Simulation summary

ordered In₀.₄Al₀.₆As₀.₂Sb₀.₈ (No. 44) by rSCAN (remark: doubtful: it includes the strain energy of another functional's geometry) → formation energy per atom -0.28 eV atom⁻¹
Heusler AlFe₂Mn by r²SCAN (remark: not the ground state) → mean Fermi speed 1.867 10⁵ m/s, highest spin magnetic moment among all atomic sites 2.269 μB
inverse spinel Ga₂MgO₄ (No. 74), uniaxial ε_[010] = -2.4%, ε_⊥ = 0 by GFN1-xTB (tight binding) → elastic strain energy 3.888 meV atom⁻¹, uniaxial tensile stress (negative in compression) -5.048 GPa
CdZnSnO4 (Pmma) by SevenNet-0 (machine-learned potential) → polycrystalline shear modulus in the Voigt-Reuss-Hill approximation 42.64 GPa, VRH Young's modulus 115.5 GPa